Calculated properties

monoclinic F6 Sr1 Zn2 in C2/m / hybrid DFT (HSE06) / formation energy: -3.01 eV/atom
monoclinic As3 Ga2 In5 Sb4 in Cm, zinc substitutional on gallium (next to 1 As and 3 Sb), 1 out of 6 / DFT (PBEsol) (remark: doubtful) / substitutional energy: 0.38 eV